DFT results

compound, symmetry, system, functional, remark, substitution energy E_sub [eV]
K2PbZrTe4, P2/m, "lutetium dopant on a zirconium site (Lu_Zr), 1 in 4", PET-MAD-S 1.6 (machine-learned potential), -, -1.1
WCl3Br, C2/m, "iodine dopant on a bromine site (I_Br), 1 in 6", DFT (LDA), doubtful: it includes the strain energy of another functional's geometry, 0.5
K2Mg2AsBi, P4mm, "Cu substituting for Mg, 1 in 8", r2SCAN+rVV10, -, 1.9
BaPdCu5P2, P4/mmm, "arsenic dopant on a phosphorus site (As_P), 1 in 8", DFT (PBEsol), -, 0.3
MgIr2Sn2, P2/c, "aluminum dopant on a tin site (Al_Sn) (4-fold site), 1 in 12", r2SCAN+SOC, -, -0.7
CuO, P42/mmc, "cobalt dopant on a copper site (Co_Cu), 1 in 16", r2SCAN+rVV10, -, -1.9
BaAu2InBi, I-4m2, "cadmium dopant on an indium site (Cd_In), 1 in 5", optB88-vdW, doubtful: it includes the strain energy of another functional's geometry, 0.1
A15 Mo3Si, Pm-3n, "Ti substituting for Si, 1 in 8", hybrid DFT (HSE06), doubtful: it includes the strain energy of another functional's geometry, 1.3